DFT results

Task: estimate the r2SCAN on r2SCAN+rVV10 geometries result for a surface Ru atom (bonded to 9 Ru, and to N of the adsorbate; 1.1 Å below the adsorbate-free surface's top heavy atom; one of 2 alike) beside intact adsorbed SiH2(NMe2)2 on Ru(0001), with a quarter layer of O in hcp hollows (2×2) (coverage 0.99 per nm²) (remark: at best metastable, as a reacted form is lower; a bond of the surface opens).
Answer: Bader charge of Ru (ground state) 0.17 e, Bader charge of Ru (with the core hole, counting its charge) -0.13 e and range of the initial-state Ru 3d5/2 shifts over the like atoms (highest less lowest) 0.18 eV